Calculated properties

Compound	Space group	System	Functional	Result
NbS$_3$Se$_5$W$_3$	Pm	arsenic-on-sulfur substitution (site 2 of 3), on 1 of 6 sublattice sites	rev-vdW-DF2	density of states within about 0.4 eV of the Fermi level 0.430 states/eV per atom
CoGeTi	P31m	bismuth-on-cobalt substitution, on 1 of 9 sublattice sites	PET-OMat-S (machine-learned potential)	substitution energy 3.38 eV